DFT results

With r2SCAN+D3(BJ), we obtain for Pt₃Zr₂S₃Se₇ in P3m1 a mean atomic volume of 21.9 Å³ per atom.
Calculations on TiRb₂Br₄I₂ in C2/m with PET-OMat-S (machine-learned potential) yield a B0 of 7 GPa.
Calculations on Ga₂BN₃ in Imm2 (under 7.5 GPa pressure) with revTPSS yield a mean atomic volume of 9.1 Å³ per atom.
Measurements on unstrained SiO2 (coesite, monoclinic, C2/c) find a refractive index of 1.599 (at 589 nm). With GW (G₀W₀@r2SCAN), we obtain for coesite (SiO₂) ((100) in-plane biaxial strain of +2%, no out-of-plane cell relaxation) a strong-absorption onset (α = 10 μm⁻¹) of 10.47 eV, a spectral reflectance at 589 nm of 3.981 %, a real refractive index (589 nm) of 1.498, an Im(ñ) at 589 nm of 0.000, a real refractive index (193 nm) of 1.571 and an Im(ñ) at 193 nm of 0.000.
With PBEsol, we obtain for ZrCu₂CaS₄ in I222 (under 3 GPa pressure) a spectral reflectance at 589 nm of 33.88 %, a real refractive index (589 nm) of 3.416, an Im(ñ) at 589 nm of 1.080, a real refractive index (193 nm) of 1.569 and an Im(ñ) at 193 nm of 1.828.
Calculations on Tl₅Ir₂Ba in Immm (under 4.5 GPa pressure) with r2SCAN yield an a-axis lattice constant of 4.318 angstrom, a b of 7.939 angstrom, a c of 11.41 angstrom, a density of 13.11 g/cm^3, a mean nearest-neighbour distance of 2.780 angstrom and a minimum first-shell coordination distance d_min of Ir of 2.615 angstrom.
Calculations on Ag₂CuAu₉ in Cmmm with BLYP yield a density of states within about 0.4 eV of the Fermi energy of 0.266 states/eV per atom.
Calculations on InLaS₂ in R3̄m ((0001) in-plane biaxial strain of +3%, no out-of-plane cell relaxation) with r2SCAN yield a hole eff. mass (directional harmonic avg.) of 0.416 m₀, a strain energy Es of 15.54 meV/atom and a ⟨σ∥⟩ (tension positive) of 2.782 GPa.